Calculated properties

BaAu2SnSe4 (I222, orthorhombic) by rSCAN (remark: doubtful) -> mean electron mass 0.38 electron masses
ScAlTa2O8 (Cmmm) by WC -> mean electron mass 1.02 electron masses
ZnAlInTiO6 (R3, rhombohedral) by mBEEF (remark: doubtful) -> mean electron mass 1.03 electron masses
CaSiTeO6 (P-6c2, hexagonal) by mBEEF -> mean electron mass 0.61 electron masses
Mg2CdS2Se (Cmc21, orthorhombic) by r²SCAN -> mean electron mass 0.24 electron masses
LiInSn2O6 (R3, rhombohedral) by GGA-PBEsol -> mean electron mass 0.25 electron masses
Ge2Nb2O7 (C2/m, monoclinic) by LAK -> mean electron mass 1.42 electron masses
BaSrBiSbO6 (Cm, monoclinic) by DFT-LDA -> mean electron mass 0.41 electron masses